Crystal	Symmetry	System	lab value	Functional	Remark	Result
Ba<sub>2</sub>TaS<sub>2</sub>Se<sub>2</sub>	I4/mmm	-	-	v2-sregTM	-	N(E) within ~0.2 eV of E<sub>F</sub> 0.505 states/eV per atom
KRuO<sub>3</sub>	P2<sub>1</sub>/c	(010) slab, 8.2 Å thick	-	DFT-HSE06	-	highest spin moment of any atom 0.483 μB
Mg2Ir5ZnB2	P4/mbm	neutral B vacancy, 40-atom cell	-	DFT-HSE06	-	N(E) within ~0.4 eV of E<sub>F</sub> 0.279 states/eV per atom
Pb4SnSe2Te3	Fmm2	Bi substituting for Pb (site 3 of 4), 1 in 12	-	DFT (LDA)	-	calculated energy of the lowest unoccupied state relative to the highest occupied state 0.000 eV
In<sub>4</sub>GaAs<sub>5</sub>	I-4	(100) slab, 14.2 Å thick	-	DFT (LDA)	doubtful: it includes the strain energy of another functional's geometry	E<sub>surf</sub> 0.9 J m-2
MgZn<sub>3</sub>Ge<sub>2</sub>Si<sub>2</sub>O<sub>12</sub>	P1	-	-	revTPSS	doubtful: it includes the strain energy of another functional's geometry	heat of formation -2.1 eV per atom
InLi2RbCl6(11-20) surface	No. 148	12.7 Å thick film	-	DFT-HSE06	-	average nearest-neighbor distance 2.505 Å; film thickness (nucleus to nucleus) 12.59 Å; minimum nearest-neighbour distance 2.272 Å
caesium peroxide	Cmce	(110) slab, 10.6 Å thick	-	DFT-PBEsol	-	IP 2.1 eV
AlGa<sub>3</sub>O<sub>4</sub>	C2	-	-	DFT-PBEsol	-	ε<sub>∞</sub> (isotropic average) 4.652; directionally averaged long-wavelength refractive index 2.157
Se<sub>2</sub>S	P2<sub>1</sub>	Se-site As (site 2 of 2), 1 out of 24	-	r2SCAN+D3(BJ)	-	substitution energy E<sub>sub</sub> 0.6 eV
γ-Nb4N3	I4/mmm	-	-	DFT (LDA)	-	N(E) within ~0.4 eV of E<sub>F</sub> 0.407 states/eV per atom
Nowotny–Juza lithium zinc arsenide	-	(110) slab, 4.2 Å thick	bulk LiZnAs (F-43m): band gap = 1.51 eV	DFT-HSE06	-	calculated electronic band gap 2.1 eV
HfAg<sub>4</sub>Zn<sub>5</sub>	P4/mmm	(110) slab, 6.5 Å thick	-	DFT-HSE06	-	WF 4.3 eV
ScGeNbO<sub>6</sub>	P4<sub>2</sub>nm	neutral Ge-on-Nb antisite, supercell of 36 atoms	-	DFT-r2SCAN	doubtful: the moment doesn't fit the electron count, so bands are partly filled on this k-mesh	M<sub>tot</sub> per cell 0.797 μB; highest spin moment of any atom 0.147 μB
In<sub>2</sub>AlP<sub>2</sub>As	Cm	neutral O interstitial, supercell of 36 atoms	-	evGW@r2SCAN	-	calculated widest DOS gap near the Fermi level E<sub>F</sub> 1.802 eV; calculated energy of the lowest unoccupied state relative to the highest occupied state 1.802 eV
Ruddlesden-Popper Ba2SnO4	I4/mmm	Ca substituting for Sn, 1 in 5	-	DFT-r2SCAN	-	lattice parameter a 4.205 Å; c 13.33 Å; average of the 6 shortest interatomic distances from the doping site 2.240 Å; relative change in mean atomic volume 2.363 %
Sr2NbO4	I4/mmm	(100) surface, 6.0 Å film	-	DFT-HSE06	-	N(E) within ~0.2 eV of E<sub>F</sub> 0.263 states/eV per atom
MnFe<sub>3</sub>Co<sub>2</sub>	Cmmm	(010) slab, 17.9 Å thick	-	DFT-HSE06	-	N(E) within ~0.2 eV of E<sub>F</sub> 0.283 states/eV per atom; spin polarisation near the Fermi level -29.44 %; highest spin moment of any atom 3.594 μB
MoIr<sub>3</sub>Co<sub>2</sub>	P-1	-	-	DFT-PBEsol	-	atomic volume 13 Å^3/atom
nickel digermanide	Fm-3m	-	-	DFT-PBEsol	without LO-TO splitting	top zone-centre optical mode 210 cm-1
Hf<sub>6</sub>ReW<sub>2</sub>Pt<sub>3</sub>	Cmmm	-	-	DFT-r2SCAN	-	N(E) within ~0.4 eV of E<sub>F</sub> 0.575 states/eV per atom; modulus of rigidity (Hill average) 69.47 GPa; E<sub>VRH</sub> 186.3 GPa; ΔH<sub>mix</sub> relative to Hf<sub>2</sub>RePt (P4/mmm) and Hf<sub>2</sub>WPt (P4/mmm) 2.959 meV per atom; isotropic Poisson ratio (VRH) 0.341; aggregate compressional wave velocity V<sub>P</sub> 4.112 km/s
NaCl-type ytterbium(III) phosphide	-	neutral H interstitial, supercell of 32 atoms	-	OFR2	-	N(E) within ~0.4 eV of E<sub>F</sub> 0.115 states/eV per atom
La<sub>3</sub>Cu<sub>4</sub>P<sub>4</sub>O<sub>2</sub>	I4/mmm	(101) slab, 7.9 Å thick	-	r2SCAN+rVV10	-	WF 4.3 eV
K<sub>2</sub>CdSnS<sub>4</sub>	I-42m	-	-	SevenNet-l3i5 (machine-learned potential)	-	atomic volume 27 Å^3/atom